At the r²SCAN+rVV10 level, Co2RhSe12Ta4 in C2/m, monoclinic shows an electron occupation of the 3d subshell per cobalt atom of 7.8, a centroid of the occupied Co 3d PDOS (EF = 0) of -1.78 eV, an electron occupation of the 4d subshell per rhodium atom of 8.1, a centroid of the occupied Rh 4d PDOS (EF = 0) of -2.14 eV, an electron occupation of the 5d subshell per tantalum atom of 3.9 and an electron occupation of the 4p subshell per selenium atom of 4.3.

According to r²SCAN, HO5STm in P21/c, monoclinic has an electron occupation of the 2p subshell per oxygen atom of 4.9 and a band center ε_2p − E_VBM of occupied O states of -2.78 eV.

At the r²SCAN level, Pt9TiZn2 in P4/mmm, tetragonal shows an electron occupation of the 3d subshell per titanium atom of 2.8, a centroid of the occupied Ti 3d PDOS (EF = 0) of -2.98 eV, an electron occupation of the 5d subshell per platinum atom of 9.0, a centroid of the occupied Pt 5d PDOS (EF = 0) of -3.50 eV, an electron occupation of the 3d subshell per zinc atom of 10 and a centroid of the occupied Zn 3d PDOS (EF = 0) of -7.04 eV.

According to r²SCAN+rVV10, C3H3NOS2 in P21/c, monoclinic has an electron occupation of the 2p subshell per nitrogen atom of 3.7, a band center ε_2p − E_VBM of occupied N states of -6.75 eV, an electron occupation of the 3p subshell per sulfur atom of 4.0 and a band center ε_3p − E_VBM of occupied S states of -2.15 eV.

At the r²SCAN level, CdCe2Pt2 in P4/mbm, tetragonal shows an electron occupation of the 4d subshell per cadmium atom of 9.9 and a centroid of the occupied Cd 4d PDOS (EF = 0) of -8.89 eV.

At the r²SCAN+U level, BaMn2O5Sr in P4/mmm, tetragonal shows an electron occupation of the 5p subshell per barium atom of 5.9, a band center ε_5p − E_VBM of occupied Ba states of -10.57 eV, an electron occupation of the 3d subshell per manganese atom of 5.0, a band center ε_3d − E_VBM of occupied Mn states of -3.36 eV, an electron occupation of the 2p subshell per oxygen atom of 5.2 and a band center ε_2p − E_VBM of occupied O states of -2.35 eV.

At the r²SCAN+U level, layered FeHLiO5S shows an electron occupation of the 2p subshell per oxygen atom of 5.0 and a band center ε_2p − E_VBM of occupied O states of -4.87 eV.

At the r²SCAN+U level, BaNi2(AsO4)2 in R-3 shows an electron occupation of the 4p subshell per arsenic atom of 1.2, a band center ε_4p − E_VBM of occupied As states of -4.89 eV, an electron occupation of the 2p subshell per oxygen atom of 5.1 and a band center ε_2p − E_VBM of occupied O states of -2.70 eV.

According to r²SCAN+U+rVV10, CsI6MgTi in C2, monoclinic has an electron occupation of the 5p subshell per cesium atom of 6.0, a band center ε_5p − E_VBM of occupied Cs states of -7.84 eV, an electron occupation of the 3d subshell per titanium atom of 2.5, a band center ε_3d − E_VBM of occupied Ti states of -1.60 eV, an electron occupation of the 5p subshell per iodine atom of 5.5 and a band center ε_5p − E_VBM of occupied I states of -1.73 eV.

At the r²SCAN level, I4O20Rb2U3 in P-1, triclinic shows an electron occupation of the 4p subshell per rubidium atom of 6.0, a band center ε_4p − E_VBM of occupied Rb states of -8.28 eV, an electron occupation of the 6d subshell per uranium atom of 1.7, a band center ε_6d − E_VBM of occupied U states of -3.29 eV, an electron occupation of the 5f subshell per uranium atom of 2.6 and a band center ε_5f − E_VBM of occupied U states of -1.81 eV.

At the r²SCAN+U+rVV10 level, Mn2ZrF8·6H2O in C2/c, monoclinic shows an electron occupation of the 1s subshell per hydrogen atom of 0.3, a band center ε_1s − E_VBM of occupied H states of -7.91 eV, an electron occupation of the 2p subshell per fluorine atom of 5.6 and a band center ε_2p − E_VBM of occupied F states of -4.17 eV.

At the r²SCAN level, CoIrMn4Si2 in P-4m2, tetragonal shows an electron occupation of the 3d subshell per manganese atom of 5.8, a centroid of the occupied Mn 3d PDOS (EF = 0) of -2.75 eV, an electron occupation of the 3d subshell per cobalt atom of 7.9, a centroid of the occupied Co 3d PDOS (EF = 0) of -2.69 eV, an electron occupation of the 5d subshell per iridium atom of 8.1 and a centroid of the occupied Ir 5d PDOS (EF = 0) of -3.97 eV.

At the r²SCAN level, B2NiRh2 in C2/c, monoclinic shows an electron occupation of the 3d subshell per nickel atom of 8.8, a centroid of the occupied Ni 3d PDOS (EF = 0) of -2.41 eV, an electron occupation of the 4d subshell per rhodium atom of 8.2, a centroid of the occupied Rh 4d PDOS (EF = 0) of -3.04 eV, an electron occupation of the 2p subshell per boron atom of 2.5 and a centroid of the occupied B 2p PDOS (EF = 0) of -5.14 eV.

According to r²SCAN, Ca2Sn6Zn3 in Cmcm, orthorhombic has an electron occupation of the 3d subshell per zinc atom of 10, a centroid of the occupied Zn 3d PDOS (EF = 0) of -7.82 eV, an electron occupation of the 5s subshell per tin atom of 1.6, a centroid of the occupied Sn 5s PDOS (EF = 0) of -7.43 eV, an electron occupation of the 5p subshell per tin atom of 3.2 and a centroid of the occupied Sn 5p PDOS (EF = 0) of -2.83 eV.

According to r²SCAN+rVV10, C9H19O5P in P-1 has an electron occupation of the 2p subshell per carbon atom of 3.0, a band center ε_2p − E_VBM of occupied C states of -4.48 eV, an electron occupation of the 1s subshell per hydrogen atom of 0.6, a band center ε_1s − E_VBM of occupied H states of -5.26 eV, an electron occupation of the 3p subshell per phosphorus atom of 1.6 and a band center ε_3p − E_VBM of occupied P states of -5.28 eV.

At the r²SCAN level, CSbSc4Sn in Cmcm, orthorhombic shows an electron occupation of the 3d subshell per scandium atom of 1.8, a centroid of the occupied Sc 3d PDOS (EF = 0) of -2.58 eV, an electron occupation of the 5s subshell per tin atom of 1.5, a centroid of the occupied Sn 5s PDOS (EF = 0) of -7.89 eV, an electron occupation of the 5p subshell per tin atom of 3.5 and a centroid of the occupied Sn 5p PDOS (EF = 0) of -2.33 eV.